According to PBEsol, a neutral Al vacancy (2-fold site) in FeAl5 (I4/mcm) (24-atom cell) has an electronic density of states near the Fermi level (within about 0.4 eV) of 0.626 states/eV per atom, a spin polarization near the Fermi level of -11.69 %, a total spin magnetic moment of the cell of 1.643 μ_B and a largest local magnetic moment (spin contribution) of 0.616 μ_B.
At the GW (G₀W₀@HSE06) level, YScRh2Te2 (No. 115) shows a theoretical electronic band gap of 0.83 eV.
At the r2SCAN level, a neutral P-on-As antisite defect (next to 4 Ga) in InGa3P2As2 (No. 156) (32 atoms per supercell, pure elements as reference) shows a ΔEf of -0.07 eV.
At the HSE06 level, Ge substituting for Ga (site 5 of 5) in Ga5Al3P2As6 (No. 6) (1 in every 10 substituted) shows a theoretical largest gap near EF of 0.740 eV and a theoretical energy of the lowest unoccupied state relative to the highest occupied state of 0.000 eV.
According to HSE06, Sr2RuZnO6 (No. 12) has an electronic density of states near the Fermi level (within about 0.4 eV) of 0.021 states/eV per atom, a spin polarization near the Fermi level of 97.97 % and a largest local magnetic moment (spin contribution) of 1.166 μ_B.
At the HSE06+D3(BJ) level, In substituting for Re in Nb2WReSe8 (No. 25) (1 in every 4 substituted) (remark: doubtful: the cell isn't fully relaxed) shows a ΔE_sub of 0.53 eV.
According to PBEsol, the (100) surface plane of MgZn2S3 (No. 36) (11.6-Å-thick slab) has an E_vac − E_CBM of 3.62 eV.
At the PBEsol level, NdCoGe2 (Cmcm) shows a spin polarization near the Fermi level of 67.04 % and a largest local magnetic moment (spin contribution) of 3.175 μ_B.